Computed values

Crystal	Symmetry	Case	Theory	Remark	Result
SnRe2WTe8	Pm	external pressure of 8 GPa	DFT-LDA	-	density of states within about 0.4 eV of the Fermi level 0.531 states/eV per atom
TaWN2	Pmm2	Pmm2 order with 50% unlike pairs	r2SCAN meta-GGA	-	density of states within about 0.4 eV of the Fermi level 0.372 states/eV per atom
Mo4ZrHfN6	C2/m	constrained to the HfZrTi4N6 lattice	revPBE	-	density of states within about 0.4 eV of the Fermi level 0.512 states/eV per atom
rhombohedral bismuth	-	-	DFT-LDA	doubtful	density of states within about 0.4 eV of the Fermi level 0.160 states/eV per atom
Sb3B5N8	P3m1	constrained to the Al3B5N8 lattice	PBE+D3(BJ)	-	density of states within about 0.4 eV of the Fermi level 0.118 states/eV per atom
SnHf5N6	C2/m	+2.4% (010) biaxial strain	DFT (PBEsol)	-	density of states within about 0.4 eV of the Fermi level 0.288 states/eV per atom; energy relative to the unstrained cell 17.84 meV/atom; mean in-plane stress, positive in tension 9.640 GPa
Zr2Hf5N7	C2/m	-1% (010) biaxial strain	DFT (PBE)	-	density of states within about 0.4 eV of the Fermi level 0.302 states/eV per atom; energy relative to the unstrained cell 4.234 meV/atom; mean in-plane stress, positive in tension -5.464 GPa
SrSiP	R3	-	AM05	doubtful: the average over energy may be far from the value at the Fermi level itself, and can even change the other way	density of states within about 0.4 eV of the Fermi level 0.403 states/eV per atom
Zr3Hf2Se10	I4/mmm	-	LAK	doubtful	density of states within about 0.4 eV of the Fermi level 0.256 states/eV per atom
Ti8N5	P-4m2	+1.5% (100) biaxial strain, out-of-plane dimension fixed	DFT-LDA	-	density of states within about 0.4 eV of the Fermi level 0.585 states/eV per atom
Ti3WSe5TeS2	P3m1	+4.5% [1-100]/[0001] shear strain	r2SCAN+rVV10	-	density of states within about 0.4 eV of the Fermi level 0.294 states/eV per atom
Al2NiRu	Cmmm	P4/mmm-type order, 67% pairs of dissimilar atoms	vdW-DF-cx	-	density of states within about 0.4 eV of the Fermi level 0.263 states/eV per atom; energy relative to the Cmmm order -10.26 meV/atom
IrRuO4	P-421m	+3% (110) biaxial strain, out-of-plane dimension fixed	r2SCAN+rVV10	-	density of states within about 0.4 eV of the Fermi level 0.496 states/eV per atom
Ti2ZrHfSi2Ge2	Pm	-	SCAN	-	density of states within about 0.4 eV of the Fermi level 0.338 states/eV per atom
Sr5Al9	R-3m	+2% biaxial strain in the (0001) plane	r2SCAN+rVV10	-	density of states within about 0.4 eV of the Fermi level 0.404 states/eV per atom
Mo7RuN8	P-3m1	-0.5% biaxial strain in the (0001) plane	r2SCAN meta-GGA	-	density of states within about 0.4 eV of the Fermi level 0.455 states/eV per atom
Ni4CoSi10	R-3m	-2.4% (0001) biaxial strain	BLYP	-	density of states within about 0.4 eV of the Fermi level 0.213 states/eV per atom
palladium disulfide	Pa-3	constrained to the PdSe2 lattice	WC	-	density of states within about 0.4 eV of the Fermi level 0.616 states/eV per atom
Ni4Pt3Ge3Si	P3m1	+1.6% (0001) biaxial strain, out-of-plane dimension fixed	DFT (PBEsol)	-	density of states within about 0.4 eV of the Fermi level 0.469 states/eV per atom; energy relative to the unstrained cell 8.808 meV/atom; mean in-plane stress, positive in tension 6.239 GPa
Ta2Sc3N3O4	I-4m2	-	DFT (PBEsol)	-	density of states within about 0.4 eV of the Fermi level 0.410 states/eV per atom
Nb3HfO8	Immm	-	DFT (PBE)	-	density of states within about 0.4 eV of the Fermi level 0.551 states/eV per atom
Nb2Mo2S7Se	P3m1	-	DFT (PBE)	doubtful	density of states within about 0.4 eV of the Fermi level 0.365 states/eV per atom
NbHf5N6	C2/m	-	r2SCAN meta-GGA	-	density of states within about 0.4 eV of the Fermi level 0.269 states/eV per atom
W3K2O9	P-3m1	-0.5% [11-20] uniaxial strain	DFT (PBE)	-	density of states within about 0.4 eV of the Fermi level 0.164 states/eV per atom